Simulation summary

## Ni4CuAl3 in P4/mmm, (110) surface, 6.1 Å film
r2SCAN results
surface energy γ: 1.79 J m-2

## monoclinic indium tantalate, (001) surface plane, 10.3 Å thick layer
TPSS results
remark: doubtful: it includes the strain energy of another functional's geometry
surface energy γ: 1.31 J m-2

## tetragonal In2Ni4Sr in I4/mcm, (101) surface plane, 5.5 Å thick layer
r2SCAN+rVV10 results
remark: doubtful: it includes the strain energy of another functional's geometry
surface energy γ: 1.34 J m-2

## trigonal BiCdKCl6 in P312, (11-20) surface plane, 10.4 Å thick layer
MACE-MPA-0 (machine-learned potential) results
surface energy γ: 0.17 J m-2

## orthorhombic ZnZr2Si in Amm2, (010) surface plane, 3.8 Å thick layer
PET-OMat-S (machine-learned potential) results
surface energy γ: 1.93 J m-2

## BaSr in I41/amd, (110) surface, 10.1 Å film
PBEsol results
surface energy γ: 0.39 J m-2

## monoclinic NiCo2TiSi2 in P21/m, (010) surface plane, 3.6 Å thick layer
MACE-MPA-0 (machine-learned potential) results
surface energy γ: 2.08 J m-2

## tetragonal Cu5Ta in P4/mmm, (101) surface plane, 5.2 Å thick layer
r2SCAN results
surface energy γ: 2.08 J m-2

## PtSi in I4/mcm, (100) surface, 8.2 Å film
PBEsol results
surface energy γ: 1.31 J m-2

## tetragonal HfBa2O4 in I4/mmm, (001) surface plane, 13.3 Å thick layer
r2SCAN+D3(BJ) results
surface energy γ: 0.74 J m-2

## orthorhombic MoHfGe in Pnma, (001) surface plane, 12.4 Å thick layer
optB86b-vdW results
remark: doubtful: it includes the strain energy of another functional's geometry
surface energy γ: 2.40 J m-2

## rhombohedral ordered Cd0.4Zn0.6S0.4Te0.6 in R3m, (11-20) surface plane, 6.3 Å thick layer
r2SCAN results
surface energy γ: 0.29 J m-2

## hexagonal CuNi3Y2 in P63/mmc, (10-10) surface plane, 13.2 Å thick layer
N12 results
remark: doubtful: it includes the strain energy of another functional's geometry
surface energy γ: 1.49 J m-2

## orthorhombic ordered In0.4Ga0.6As0.6Sb0.4 in Imm2, (100) surface plane, 6.3 Å thick layer
PBEsol results
surface energy γ: 0.55 J m-2

## tetragonal rubidium calcium fluoride (RbCaF3) in P4/mbm, (100) surface plane, 12.5 Å thick layer
HSE06 results
surface energy γ: 0.50 J m-2

## tetragonal Al5Ni2Nb in I4/mmm, (100) surface plane, 3.9 Å thick layer
MACE-MPA-0 (machine-learned potential) results
surface energy γ: 1.81 J m-2